{"formula": "WMnB", "sg": "Pnma", "case": "(210) surface, ending in B over W", "xc": "DFT-r2SCAN", "outer atoms move out from slab middle (B) [Å]": -0.10}
{"formula": "YSbF8", "sg": "P21/m", "case": "(100)-oriented surface, top layer F, then half a layer of F and Sb", "xc": "DFT-r2SCAN", "outer atoms move out from slab middle (F) [Å]": 0.03}